First-principles data

Sc6Co2Al [Immm], (100) surface, no spin
functional: r²SCAN
work function: 2.85 eV

BaSm$_4$Si$_3$O$_{12}$Se [P$\bar{6}$]
functional: HSE06
remark: 4f levels left out
theoretical least direct gap: 3.56 eV
theoretical band gap with spin-orbit coupling: 3.52 eV

Y$_2$Se$_3$ (0001) [R$\bar{3}$m]
functional: r2SCAN+D4
surface energy: 0.10 J/m2

Li$_2$MnN$_2$ [Ibam]
functional: r2SCANh
volume: 10.1 Å³/atom

CaMoO4 [P4/nbm]
functional: r²SCAN
bulk modulus: 84 GPa
observed: CaMoO4 (scheelite, I41/a): bulk modulus 81.5 GPa (298 K, isothermal, K' fixed at 4, high-pressure X-ray diffraction)

CsNaS (001) [P4/nmm]
functional: r²SCAN
surface energy: 0.14 J/m2

Hg8Cd7ReTe8S8 [P1]
functional: r²SCAN
bulk modulus: 41 GPa

Cu$_2$NiTeO$_6$ [I2$_1$2$_1$2$_1$]
functional: r2SCAN+U
density: 6.24 g/cm³
energy above competing phases: 21 meV/atom

wurtzite BeO, interstitial O
functional: r2SCAN, against HSE06's band edges
defect's donor level, below the conduction-band bottom: 8.25 eV
defect's acceptor level, above the valence-band top: 5.71 eV
defect's deepest level, from the nearer band edge: 3.87 eV

HfCuGe$_2$ [P4/nmm]
functional: r²SCAN
energy of formation: -0.41 eV/atom

TbNi4Si [Cmmm], (110) surface
functional: RPBE
adsorption energy of H by RPBE: -0.80 eV
adsorption energy of S by RPBE: -2.89 eV
adsorption energy of H less that of S by RPBE: 2.09 eV

ordered Mg$_{0.8}$Hg$_{0.2}$S (210) [I$\bar{4}$]
functional: r2SCAN+rVV10
semilocal ionisation energy: 6.67 eV
semilocal electron affinity: 3.78 eV

Hf$_{15}$Ge$_{16}$Bi [Cm]
functional: r²SCAN
energy of formation: -0.55 eV/atom

BaAg$_2$ [P6/mmm]
functional: r²SCAN
energy of formation: -0.29 eV/atom

Mn$_7$Fe [Im$\bar{3}$m]
functional: r²SCAN
mean surface energy of the equilibrium shape: 1.717 J/m²
share of the equilibrium shape on its main form of face: 56 %
flatness of the equilibrium shape: 1
elongation of the equilibrium shape: 1
sphericity of the equilibrium shape: 0.96
formation energy of a 5 nm particle: 0.236 eV per atom

LiTiNbO$_5$ [Pnma]
functional: HSE06
theoretical least direct gap: 4.44 eV